First-principles data

compound	symmetry	system	method	remark	specific surface energy [J/m2]	lab value
orthorhombic VNiSi	Pnma, No. 62	(100)-oriented surface, 8.9 Å thick film	PET-OMat-S (machine-learned potential)	-	2.92	-
tetragonal Ba2MgF6	I4/mmm, No. 139	(100)-oriented surface, 6.0 Å thick film	optPBE-vdW	doubtful: it includes the strain energy of another functional's geometry	0.73	-
trigonal Zr2O	P-3m1, No. 164	(11-20)-oriented surface, 8.2 Å thick film	DFT (r2SCAN)	-	1.91	-
orthorhombic Ta5Co	Cmmm, No. 65	(100)-oriented surface, 9.1 Å thick film	DFT (r2SCAN)	-	2.42	-
monoclinic Mn2Ni4Zn3	C2/m, No. 12	(001)-oriented surface, 14.7 Å thick film	DFT (r2SCAN)	doubtful: it includes the strain energy of another functional's geometry	1.74	-
monoclinic CuAlSSe	Cc, No. 9	(010)-oriented surface, 11.5 Å thick film	PET-OMat-S (machine-learned potential)	-	0.42	-
rhombohedral BaSrTe2	R3m, No. 160	(11-20)-oriented surface, 9.4 Å thick film	PBEsol+D3(BJ)	doubtful: it includes the strain energy of another functional's geometry	0.77	-
trigonal CdZn2S3	P31m, No. 157	(10-10)-oriented surface, 17.5 Å thick film	BLYP+D3	doubtful: it includes the strain energy of another functional's geometry	0.73	-
tetragonal BaAg4Zn4	I4/m, No. 87	(001)-oriented surface, 9.1 Å thick film	DFT (r2SCAN)	-	0.89	-
tetragonal FeCo4Al5	P4/mmm, No. 123	(110)-oriented surface, 4.0 Å thick film	EAM (force field)	-	1.19	-
tetragonal Zr5Te4	I4/m, No. 87	(001)-oriented surface, 5.7 Å thick film	HISS	doubtful: it includes the strain energy of another functional's geometry	1.10	-
tetragonal WFe2Al	P4/mmm, No. 123	(110)-oriented surface, 12.1 Å thick film	hybrid DFT (HSE06)	doubtful: it includes the strain energy of another functional's geometry	2.75	-
tetragonal PtIn4	P4/nbm, No. 125	(101)-oriented surface, 4.3 Å thick film	WC	doubtful: it includes the strain energy of another functional's geometry	0.74	-
PdAuAl4	P4/mmm	(101) surface, 3.4 Å film	hybrid DFT (HSE06)	doubtful: it includes the strain energy of another functional's geometry	1.01	-
orthorhombic Co3Ni	Pmmn, No. 59	(100)-oriented surface, 11.9 Å thick film	hybrid DFT (HSE06)	doubtful: it includes the strain energy of another functional's geometry	1.44	-
trigonal Ru2Rh	P-3m1, No. 164	(0001)-oriented surface, 12.8 Å thick film	hybrid DFT (HSE06)	doubtful: it includes the strain energy of another functional's geometry	2.09	-
monoclinic Mn2Zn5	C2/c, No. 15	(100)-oriented surface, 11.7 Å thick film	DFT (PBEsol)	not the ground state	1.35	-
Ti2Ge	P63/mmc	(11-20) surface, 13.4 Å film	DFT (r2SCAN)	-	1.77	-
cubic aluminium (Al)	P4132, No. 213	(001)-oriented surface, 10.4 Å thick film	mBEEF	doubtful: it includes the strain energy of another functional's geometry	0.93	Al (Fm-3m): mean surface energy 1.14 J/m² (at 23-32% of melting temperature, possibly oxidized surface, void annealing)
trigonal CaAlSiH	P3m1, No. 156	(11-20)-oriented surface, 10.3 Å thick film	DFT (r2SCAN)	-	1.02	-
trigonal ScAgTe2	P-3m1, No. 164	(10-10)-oriented surface, 10.8 Å thick film	hybrid DFT (HSE06)	-	0.44	-
orthorhombic Mg2YNi	Cmcm, No. 63	(010)-oriented surface, 9.9 Å thick film	DFT (LDA)	doubtful: it includes the strain energy of another functional's geometry	1.02	-
monoclinic InGa4As5	Cm, No. 8	(010)-oriented surface, 4.1 Å thick film	PET-OMat-S (machine-learned potential)	-	0.42	-
orthorhombic zinc tin trioxide (ZnSnO3)	Pnc2, No. 30	(010)-oriented surface, 7.8 Å thick film	rigid-ion Morse (force field)	-	1.54	-